compound & space group & system & theory & γ$_{surf}$ [J m⁻²] \\
\hline
AuIn2 & Fm-3m & (110) surface, 9.2 Å film & PBEsol & 0.73 \\
orthorhombic WMo$_2$ (010) & Fmmm & 6.7 Å thick film & PBE & 3.01 \\
monoclinic W$_4$Mo (100) & C2/m & 6.4 Å thick film & EAM (force field) & 3.10 \\
chalcopyrite InGaP$_2$ (110) & I$\bar{4}$2d & 4.0 Å thick film & PBEsol & 0.62 \\